Calculated properties

[harmonic transition-state theory on rev-vdW-DF2] the reaction MoO2Cl2* → MoO2Cl* + Cl* on Si-terminated Mo3Si(110) precovered with 14.8 H per nm², 1.35 nm² cell (remark: this method missed its lab check on clean surfaces' barriers; the layer rearranges into a higher form than its reference, and a lower one may exist; an adsorbed state may be short-lived; may be too fast, as any rise to the separated fragments isn't counted): log10 of the forward rate constant in s⁻¹ (200 °C) = 7.5, log10 of the forward rate constant in s⁻¹ (300 °C) = 8.4, log10 of the forward rate constant in s⁻¹ (400 °C) = 9.1
[r2SCAN+rVV10] ZrO2 + 6.25 at.% Ge + 6.25 at.% Ti (cation basis), orthorhombic Pbca, antipolar, cell and ions relaxed to zero stress, single Zr28Ge2Ti2O64 SQS cell: volume per cation site = 32.97 Å³
[ωB97M-V/SMD//B3LYP-D4] TS1 for aqueous H3PO4 cleavage of the Ti-N bond in TiF3-NH2, a cluster for the oxidised Ti nitride surface, 3 further explicit waters, etchant at 1 mol/L, a path on which the metal first binds the new group; at this point: Ti-O forms: Ti-N Wiberg bond order (bond to the leaving group) = 0.43, intrinsic atomic orbital charge on the central Ti = 1.64 e, intrinsic atomic orbital charge on the leaving N = -0.78 e
[r2SCAN+rVV10] polar orthorhombic (Pca21) Hf0.5Zr0.5O2 with Ba on 3.12% of the cation sites and compensating vacancies on 1.56% of the O sites, (001) film at +2% biaxial strain, one quasi-random Zr16Hf15BaO63 cell, uniform polarization reversal through the tetragonal structure (remark: the tetragonal structure is no minimum here, so the path may pass by others): mean travel of the anions relative to the cations = 0.472 Å, effective charge of an anion over its travel = -1.88 e
[r2SCAN on r2SCAN+rVV10 geometries] a free-standing (111) film of 5 cation layers cut from cubic (fluorite, Fm-3m) CeO2, in-plane lattice relaxed, with areas as cut, bare (remark: not checked against measurements): surface energy (mean of both faces) = 0.80 J/m2, energy relative to the bulk cubic (fluorite, Fm-3m) phase = 254.7 meV per cation, magnitude of the difference between its faces' vacuum levels = 0.01 eV
[DFT (LDA)] NbOI2-type monolayer of TaOBrI (Br above, I below), geometry optimization started from a polar phase (remark: the same calculation in r2SCAN+rVV10 missed its lab check; it has no polar well): polar displacement of the metals along the metal-oxygen chain axis = 0.000 Å
[r2SCAN + T-matrix and Boltzmann transport] zinc-blende AlSb, Hf replacing Al, defects of charge +1, ignoring scattering from mobile carriers (remark: this method missed its lab check on dopants that give free carriers; the defect's scattering is probably a little low): threshold defect concentration (lowering the lattice thermal conductivity at 300 K by 10%) = 2.3e+18 cm⁻³, threshold defect concentration (lowering the lattice thermal conductivity at 300 K by 50%) = 3.4e+19 cm⁻³
[r2SCAN+rVV10] polar Pca2₁ phase of HfO2 with 6.25 cat.% Sc and 6.25 cat.% V, zero external stress, single Hf28Sc2V2O64 SQS cell, concerted ferroelectric switching by O migration across the cation layers via Pbcm (remark: this method missed its lab check; real films switch at far lower fields): intrinsic coercive field from the path's steepest slope (forward) = 14.2 MV/cm, intrinsic coercive field from the path's steepest slope (backward) = 12.0 MV/cm
[hybrid DFT (HSE06)] monoclinic Ga2O3, defect pair of a H interstitial defect and Zn replacing Ga, most stable geometry for each charge state (remark: the supercell may bias an open shell's anisotropy; not checked against measurements): lowest principal value of the elastic dipole (positive if it expands the crystal) (charge +1, Fermi level at the valence band top) = 5.8 eV, middle principal value of the elastic dipole (positive if it expands the crystal) (charge +1, Fermi level at the valence band top) = 6.3 eV, highest principal value of the elastic dipole (positive if it expands the crystal) (charge +1, Fermi level at the valence band top) = 9.7 eV
[rev-vdW-DF2] reaction cyclo[CH2CHCHCHCHCH]* → C6H6* + H* on Si/Ti-terminated Ti5Si3(0001) (remark: this method missed its lab check; the program warned about an electronic state): activation barrier from the adsorbed reactant = 0.62 eV
[DFT (r2SCAN)] bixbyite In2O3 (space group Ia-3), interstitial O, charge -2, C3 symmetry, local vibrational mode: the 3rd highest of 3, 2-fold degenerate (remark: its lab check passed, but had no case like this; less sure, as it changed much in a smaller cell; may lie within the host's longitudinal optical band): isotope shift of the harmonic wavenumber (¹⁸O in place of ¹⁶O at the defect's O) = -4.3 cm-1
[r2SCAN ΔSCF] a-GaZnO (Ga:Zn = 1:2), Zn atom (neighbours O at 1.93, 1.95 and 2.02 Å; H at 1.66 Å; nearest metal Zn at 2.92 Å; 1.66 Å from the defect) at an O vacancy holding one H (charge -1; as H on metal; the missing O was bonded to 1 Ga and 2 Zn; nearest metals Zn at 1.4 Å, Ga at 1.6 Å, Zn at 2.3 Å, Zn at 3.2 Å and Zn at 3.3 Å) (remark: not checked against measurements; a learned potential made the glass; metals trap two of the electrons, and in HSE06 such forms are almost never as stable as charge +1; without the cell's charged background, about 0.2 eV higher per unit of positive charge): core-level Zn 2p binding-energy shift (relative to its element's mean in the defect-free film) = -0.13 eV
[r2SCAN+rVV10] Hf0.5Zr0.5O2:Al,Ta (6.25 and 6.25 cat%, respectively) in the monoclinic P21/c phase, ε_xx = ε_yy = +2% referred to the polar phase's (001) plane, this phase's own lowest-energy orientation, one SQS realization, Hf14Zr14Al2Ta2O64: mean bond length of Al = 1.942 Å, mean bond length of Hf = 2.122 Å
[PBEsol (partly with r2SCAN force constants) + T-matrix and Boltzmann transport] wurtzite AlN (space group P63mc), Cr replacing Al, 1 × 10^20 defects per cm^3, each with charge -1 and 4 unpaired electrons, no scattering by free carriers, mean over crystal directions (remark: the same calculation in r2SCAN missed its lab check on dopants that give free carriers; the defect's scattering is probably a little low; leaves out scattering by the defect's spin or reorientation; sensitive to a small gap between the defect's levels): lattice thermal conductivity at 200 K = 153 W/(m K), lattice thermal conductivity at 400 K = 94.0 W/(m K), lattice thermal conductivity at 600 K = 69.0 W/(m K)
[LAK on r2SCAN geometries] a-InGaO (In:Ga = 1:2), In atom (bonded to 5 O and 1 H; to 6 O without the defect; 2.00 Å from the defect) at an O vacancy with one H 2.7 Å away (charge -1; as H on metal; the missing O was bonded to 1 In and 2 Ga; the metals nearest to the vacant site are Ga at 0.8 Å, In at 2.3 Å, Ga at 2.8 Å, Ga at 3.2 Å and Ga at 3.5 Å) (remark: such values missed their lab check, which had only other elements; a learned potential made the glass; metals trap two of the electrons, and in HSE06 such forms are almost never as stable as charge +1; the sign means little, as η is near 1): quadrupole coupling C_Q of ¹¹⁵In = -115 MHz
[rev-vdW-DF2] CH2NCH2 adsorbed on Si-terminated NiSi2(111) precovered with 7.8 O per nm², surface cell area 1.15 nm² (remark: the surface itself rearranges; the layer rearranges into a lower form than its reference; an adsorbed state may be short-lived; the layer has a lower arrangement that the search missed; the search may have missed a lower arrangement of the layer; may include a further rebuilding of the surface): net Bader charge on the adsorbate = -1.58 e, work function change on adsorption = -0.41 eV, highest harmonic wavenumber of the adsorbate = 3034 cm-1
[LAK on r2SCAN geometries] amorphous In-Zn oxide (In:Zn = 1:5), Zn atom (bonded to 4 O; 2.05 Å from the defect) at an O vacancy (charge +2; the missing O was bonded to 4 Zn; nearest metals Zn at 2.0 Å, Zn at 2.1 Å, Zn at 2.3 Å, Zn at 2.5 Å and Zn at 3.3 Å) (remark: such values missed their lab check; a learned potential made the glass; includes a lasting rearrangement of the glass): quadrupole coupling C_Q of ⁶⁷Zn = 18.4 MHz
[DFT (PBEsol)] RuAl(110)/O-terminated α-quartz SiO2(0001) coincidence interface with Mg substituted on Al sites, 1 solute per 1.26 nm², 10:6 surface unit cell match, twist angle 0°, SiO2 strain 1.1% and -1% (remark: not checked against measurements; an idealized interface, with no sites tried inside the SiO2; the partner has distorted; the interface was relaxed in a higher electronic state): segregation energy from a substitutional site in bulk RuAl (negative if bound) (most stable site) = -2.09 eV
[hybrid DFT (HSE06)] MgO (space group Fm-3m), Zr replacing Mg, charge 0, spin 1, about D4h symmetry, nucleus: O with 5 Mg at 1.98 to 2.12 Å and 1 Zr at 2.28 Å, 2.28 Å from the atom with the most spin, mean of 2 alike: principal ¹⁷O hyperfine value (smallest in size) = -3.41 MHz, principal ¹⁷O hyperfine value (middle in size) = -3.41 MHz, principal ¹⁷O hyperfine value (largest in size) = 6.42 MHz, core-polarization part of the isotropic ¹⁷O hyperfine coupling = 3.29 MHz
[PBEsol on r2SCAN+rVV10 geometries] freestanding Hf0.5Zr0.5O2 membrane with (001) faces and 6 cation layers, derived from the antipolar orthorhombic Pbca polymorph, indexing cell 10.0 × 5.2 × 5.1 Å, Hf–Zr alternating-plane order, bare faces, 2 Gd-for-Hf and 1 O vacancy per 53 Å² cell, dopants in the second cation layer from the surface (remark: not checked against measurements; includes a lasting rearrangement of the host): solution energy (taking up bixbyite Gd2O3 and giving off monoclinic HfO2) = -0.406 eV per Gd, change on doping in the vacuum-level step (face near the dopants minus far face) = 1.04 eV
[r2SCAN+rVV10] bare Si(001)-(2×1) surface, biaxial strain −1.5%, neutral N atom on Si's site, 2.29 nm² surface cell: mean length of the N atom's bonds to the host (in the ninth atomic layer) = 1.83 Å
[rev-vdW-DF2] aminated monoclinic HfO2(001), with 3.8 bridging NH2 and 3.8 bridging OH per nm², band of the Mo-O stretch of O bonded to Hf and Mo (mixed with the wag of NH2 bonded to two Hf; one mode per cell) at the reacting site after the step N-H* + MoO2Cl2 → N-MoO2Cl* + HCl, 1.1 nm² cell (remark: such values missed their lab check in r2SCAN+rVV10; the product may have lower forms): harmonic wavenumber = 776 cm-1
[DFT (PBEsol)] polar orthorhombic (Pca21) HfO2 with La on 3.12% of the cation sites, Y on 3.12% of the cation sites and compensating vacancies on 1.56% of the O sites, stress-free, one quasi-random Hf30LaYO63 cell, uniform polarization reversal with the polar and spacer layers swapping roles (remark: the same calculation in r2SCAN+rVV10 missed its lab check; another path to the same state is lower; real films switch at far lower fields): intrinsic coercive field from the path's steepest slope (forward) = 16.4 MV/cm, intrinsic coercive field from the path's steepest slope (backward) = 14.3 MV/cm
[RPBE on r2SCAN geometries] Bi_i in amorphous Ru72B28, relaxed from the largest voids, site-averaged (remark: not checked against measurements; a learned potential made the glass; some hops end in hardly any well): solution energy at the easiest hop's saddle (against bulk Bi) = 4.75 eV